We ran transition-state theory on optB88-vdW//r2SCAN+rVV10 (no better than guessing on published processes) on the initial uptake of triethylaluminium after the inhibitor (dimethylamino)trimethylsilane (100 Pa; a layer with a one-molecule gap in each cell wherever it stays) on bare W(110) versus amorphous Si3N4 with 4.3 NH2 and 4.3 NH per nm² (precursor at 10 Pa) (remark: r2SCAN+rVV10 missed its lab check on sticking probabilities; first steps on ideal surfaces, not a film's selectivity; one patch of a glass that a learned potential made; the slab has a lower form; this approach missed its lab check on selectivity; uptake on W(110) may be too high) and found that its log10 of the uptake rate ratio of W(110) to Si3N4 at 150 °C is 0.0 and its log10 of the uptake rate ratio of W(110) to Si3N4 at 250 °C is 0.1.